Simulation summary

Crystal & Symmetry & System & Theory & Result \\
\hline
LaYO$_{2}$(O$_{2}$) & Cm & - & DFT-r2SCAN & static permittivity 14 \\
Y$_{5}$Ir$_{4}$Si$_{10}$ & P4/mbm & - & DFT-r2SCAN & spin polarisation of the current, negative for the minority spin 0.00 %; lowest plasma frequency of any direction 2.02 eV; highest plasma frequency of any direction 4.07 eV; resistivity times mean free path 25.3 10⁻¹⁶ Ω m²; resistivity times mean free path, along the best axis 13.3 10⁻¹⁶ Ω m²; resistivity times mean free path, along the worst axis 45.8 10⁻¹⁶ Ω m² \\
Zr$_{3}$Al$_{2}$N & P4$_{1}$32 & no spin & DFT-r2SCAN & energy of formation -1.0 eV/atom \\
BiSc$_{3}$Te$_{2}$ & R$\bar{3}$m & spin-orbit: if heavy & the Boltzmann equation for a metal (on r2SCAN's electron-phonon coupling, with PBEsol's spin-orbit correction) & phonon-limited resistivity at 300 K in r2SCAN, with any correction for spin-orbit coupling 35.39 μΩ cm; phonon-limited resistivity at 300 K along the best direction 30.38 μΩ cm; ratio of the highest to the lowest resistivity by direction 1.27; mean free path of electrons at 300 K in r2SCAN, with any correction for spin-orbit coupling 7.7 nm; Drude lifetime of the electrons at 300 K in r2SCAN, with any correction for spin-orbit coupling 16.8 fs; resistivity at 300 K of a square wire 8 nm wide in r2SCAN, with any correction for spin-orbit coupling 53.6 μΩ cm \\